Calculated properties

CuAu-ordered AlGaAs₂ (P4̄m2, tetragonal), aluminum-site gold (AuAl), an ordered alloy by DFT-r2SCAN -> Bader charge of the Au atom (defect charge 0) -0.23 e, Bader charge of the Au atom (defect charge -1) -0.27 e, Bader charge of the Au atom (defect charge -2) -0.32 e